Al₅CuSe₈ (space group F-43m) | hybrid DFT (HSE06) | calculated Eg^dir 1.72 eV